Simulation summary

r2SCAN+rVV10 predicts that CsTlThCl₆ in P3̄1c has a mean Bader basin volume (Cs) of 40.9 Å³, a mean Bader basin volume (Tl) of 33.8 Å³, a mean Bader basin volume (Th) of 20.1 Å³ and a mean Bader basin volume (Cl) of 34.9 Å³.

r2SCAN+U predicts that MnGa2O4 in I-4 has a Curie Weiss temperature of -14 K. In experiments on MnGa2O4 (cubic, Fd-3m), the Curie-Weiss temperature is -154 K.

r2SCAN meta-GGA predicts that SrAu₂Sn in P6₃/mmc has a resistivity times mean free path along worst axis of 57.0 ×10⁻¹⁶ Ω m².

r2SCAN meta-GGA predicts that Ti₂MoZn in P4/mmm has a nearest neighbours (Ti–Mo) of 2.72 Å and a nearest neighbours (Ti–Zn) of 2.72 Å.

r2SCAN meta-GGA gives CaMgAg₄Ga₂ in R3̄m a field gradient's asymmetry (Ga) of 0.00, a quadrupole coupling size (Ga) of 17.0 MHz and a highest NQR line (Ga) of 8.50 MHz.

r2SCAN+U predicts that Fe(SO4)F in C2/c has an electron density of states mass of 12 m_e, an effective density of conduction states at 300 K of 1e+21 per cm³, a distance to the next conduction band of its spin of 0.00 eV, a hole mass of 7.3 m_e, a hole density of states mass of 13 m_e and an effective density of valence states at 300 K of 1.1e+21 per cm³.

r2SCAN meta-GGA predicts that TaV2Au2 in I4/mmm has an absorption of a small sphere in water (400 to 700 nm) of 11 μm²/μm³ and an absorption of a small sphere in water (700 to 1350 nm) of 4.2 μm²/μm³.

r2SCAN meta-GGA predicts that Y₃CSb in P4/mbm has a colour CIELAB (L*) of 65, a colour CIELAB (a*) of 5, a colour CIELAB (b*) of 4 and a colour CIELAB (C*) of 6.

r2SCAN+rVV10 gives RbCuSbCl₅ in C2/c a nearest neighbours (Cu–Cl) of 2.28 Å, a nearest neighbours (Sb–Cl) of 2.63 Å and a nearest neighbours (Rb–Cl) of 3.21 Å.

r2SCAN meta-GGA predicts that RuPt₂Au in R3̄m has an electrons per atom (filled shells, Ru 4d) of 7.1, a band centre from the Fermi level (filled shells, Ru 4d) of -2.94 eV, an electrons per atom (filled shells, Pt 5d) of 8.9, a band centre from the Fermi level (filled shells, Pt 5d) of -3.61 eV, an electrons per atom (filled shells, Au 5d) of 9.7 and a band centre from the Fermi level (filled shells, Au 5d) of -4.42 eV.

r2SCAN+U gives Zn₂MnSbO₆ in P1 a sizes of spin moments (with spin-orbit coupling, Mn) of 3.35 μB.

r2SCAN meta-GGA gives Sc₃TiNi₄ in P4/mmm a shear modulus of 51.1 GPa, a Young's modulus of 135 GPa, a Poisson ratio of 0.32, a density of 5.76 g/cm³, a hydrostatic bulk modulus of 127 GPa and a universal anisotropy index of 0.03.

r2SCAN+rVV10 gives K2NaLaBr6 in P21/c a hole mass (at 13° from the normal to the ab plane) of 3.6 m_e, a hole mass (along b) of 14 m_e and a hole mass (at 13° from a) of 24 m_e.

r2SCAN meta-GGA predicts that AgCu₂F₈ in I222 has an effective density of valence states at 300 K of 7.2e+20 per cm³, a distance to the next valence band of its spin of 0.00 eV and a distance to the valence top of the other spin of 0.13 eV.

r2SCAN+rVV10 gives the 121Sb Mössbauer spectrum of Ag7SbTe6 in R3 an isomer shift against InSb (Sb) of -5.26 mm/s, a quadrupole coupling (Sb) of -0.39 mm/s, a field gradient Vzz (Sb) of 0.89 ×10²¹ V/m² and a field gradient's asymmetry (Sb) of 0.00.

r2SCAN+U+rVV10 gives TlNpVBr₆ in P3̄1c a magnetic moment of 0.0 μB/atom.

r2SCAN meta-GGA predicts that B2 GdCd has a states at the Fermi level of 0.57 per eV per atom.

HSE06 hybrid DFT gives Li₂Pd(OH)₆·2H₂O in P2₁/c a computed least direct gap of 4.20 eV and a computed band gap with spin-orbit coupling of 4.11 eV.

r2SCAN meta-GGA predicts that Ti3InAl2 in P4/mmm has an elastic constant (C11) of 213 GPa, an elastic constant (C12) of 61.1 GPa, an elastic constant (C13) of 79.6 GPa, an elastic constant (C33) of 179 GPa, an elastic constant (C44) of 103 GPa and an elastic constant (C66) of 49.5 GPa.

r2SCAN+rVV10 shifted to the HSE06 gap gives ZnMnGa4Se8 in P-4 a computed onset above band gap of 0.04 eV, an onset of direct absorption at 10 per μm of 3.29 eV, a direct absorption at 589 nm of 0.00 per μm and an efficiency of an ideal solar cell 0.5 μm thick by direct absorption of 9.3 %.

r2SCAN+rVV10 gives Sr₂OTe in Cmcm a bulk over shear modulus of 1.91, a longitudinal sound speed of 4.04 km/s, a transverse sound speed of 2.24 km/s, a mean sound speed of 2.50 km/s, a Debye temperature of 245 K and a minimum lattice thermal conductivity of 0.51 W/(m K).

r2SCAN meta-GGA gives LaAu₂Sn₃ in C2/m a formation energy of -0.5 eV/atom.

r2SCAN meta-GGA gives Ca₂AlSn in P2₁/m an electrons per atom (filled shells, Al 3p) of 2.9, a band centre from the Fermi level (filled shells, Al 3p) of -1.57 eV, an electrons per atom (filled shells, Sn 5s) of 1.5, a band centre from the Fermi level (filled shells, Sn 5s) of -7.31 eV, an electrons per atom (filled shells, Sn 5p) of 3.7 and a band centre from the Fermi level (filled shells, Sn 5p) of -2.00 eV.

r2SCAN meta-GGA gives Sr2BiPuO6 in C2/m a formation energy of -2.7 eV/atom.